| Compound | Symmetry | System | Theory | Remark | Result |
|---|---|---|---|---|---|
| Bi1 In1 Se2 | #160 | neutral Bi self-interstitial (Bi_i), 28-atom cell, from the pure elements | HSE06 | doubtful: it includes the strain energy of another functional's geometry | formation energy 1.17 eV |
| Mo3 W5 | #123 | neutral W vacancy (V_W) (site 1 of 3), 32-atom cell, Mo-rich | PBEsol | - | formation energy 3.20 eV |
| La1 Si2 Sr1 Zn2(11-20) slab | #164 | 8.4 Å film | r2SCAN | - | work function 3.24 eV |
| Be1 N2 O1 Sr3 | #123 | Li on the Be site (Li_Be), 1 in 4 | MS1 | doubtful: the moment doesn't fit the electron count, so bands are partly filled on this k-mesh | net spin moment of the cell 0.555 μB; largest spin moment on one atom 0.140 μB |
| Cl1 Na1 O2(100) slab | #15 | 14.5 Å film | LDA | - | ionization potential 5.31 eV |
| Ba1 Co2 Ga5(010) slab | #71 | 10.3 Å film | N12 | doubtful | density of states within about 0.2 eV of the Fermi level 0.475 states/eV per atom |
| Nb8Mn | I4/mmm | (100) surface, 14.5 Å film | r2SCAN | - | density of states within about 0.2 eV of the Fermi level 0.998 states/eV per atom |
| Ge2Bi2Te5 | P1 | neutral Bi vacancy (site 3 of 4), 36-atom cell, from the pure elements | PBEsol | - | formation energy 1.31 eV |
| Al1 Co1 Cr2 Y2 | #12 | - | PET-OMat-S (machine-learned potential) | doubtful: the cell and its end members may not have kept one structure | energy of mixing from Y2Cr3Al and Y2Co3Al in the R-3m structure -3.167 meV/atom |
| Cd7 Hg1 Se7 Te1 | #156 | Ga on the Cd site (Ga_Cd) (site 4 of 7), 14.3% Ga | r2SCAN | - | lattice constant a 4.401 Å; lattice constant c 28.06 Å; mean distance from the doped site to its 4 nearest neighbours 2.580 Å; change in volume per atom -0.995 % |
| Co1 Fe2 Ni1 | #160 | - | EAM (force field) | doubtful: the cell is unstable against strain in DFT | bulk modulus 139 GPa |
| Ge2 Ir2 La1 Mg1 | #164 | Zr on the La site (Zr_La), 1 in 6 | HSEsol | - | density of states within about 0.4 eV of the Fermi level 0.496 states/eV per atom |